Calculations on Ti2PdSn (No. 139) with r²SCAN yield a field gradient Vzz (Ti) of 1.13 ×10²¹ V/m², a field gradient's asymmetry (Ti) of 0.00, a quadrupole coupling size (Ti) of 6.76 MHz, a highest NQR line (Ti) of 1.45 MHz, a field gradient Vzz (Pd) of -9.11 ×10²¹ V/m² and a field gradient's asymmetry (Pd) of 0.00. Calculations on CeCu2Al3 (No. 191) with r²SCAN yield a field gradient Vzz (Cu) of -0.75 ×10²¹ V/m², a field gradient's asymmetry (Cu) of 0.05, a quadrupole coupling size (Cu) of 3.98 MHz, a highest NQR line (Cu) of 1.99 MHz, a field gradient Vzz (Al) of 0.67 ×10²¹ V/m² and a field gradient's asymmetry (Al) of 0.74. Calculations on NaFeIO6 (No. 149) with r²SCAN yield a field gradient Vzz (I) of -5.91 ×10²¹ V/m², a field gradient's asymmetry (I) of 0.84, a quadrupole coupling size (I) of 98.3 MHz, a highest NQR line (I) of 26.7 MHz, a field gradient Vzz (O) of 12.8 ×10²¹ V/m² and a field gradient's asymmetry (O) of 0.44. With r²SCAN, we obtain for TaFe2Pd8 (No. 12) a field gradient Vzz (Ta) of -3.41 ×10²¹ V/m², a field gradient's asymmetry (Ta) of 0.27, a quadrupole coupling size (Ta) of 262 MHz, a highest NQR line (Ta) of 55.6 MHz, a field gradient Vzz (Fe) of 0.83 ×10²¹ V/m² and a field gradient's asymmetry (Fe) of 0.87. With r²SCAN, we obtain for CaBi2O4 (No. 43) a field gradient Vzz (Ca) of 0.57 ×10²¹ V/m², a field gradient's asymmetry (Ca) of 0.26, a quadrupole coupling size (Ca) of 0.564 MHz, a highest NQR line (Ca) of 0.120 MHz, a field gradient Vzz (Bi) of 20.0 ×10²¹ V/m² and a field gradient's asymmetry (Bi) of 0.64. Calculations on AgPSe4 (P-1) with r2SCAN+rVV10 yield a field gradient Vzz (P) of -0.63 ×10²¹ V/m² and a field gradient's asymmetry (P) of 0.93. With r²SCAN, we obtain for Sc4HfN4 (No. 87) a field gradient Vzz (Sc) of 1.13 ×10²¹ V/m², a field gradient's asymmetry (Sc) of 0.76, a quadrupole coupling size (Sc) of 5.99 MHz, a highest NQR line (Sc) of 1.20 MHz, a field gradient Vzz (Hf) of 48.8 ×10²¹ V/m² and a field gradient's asymmetry (Hf) of 0.00. Calculations on Tl4SeIF (P21/m) with r2SCAN+rVV10 yield a field gradient Vzz (F) of -1.78 ×10²¹ V/m² and a field gradient's asymmetry (F) of 0.75.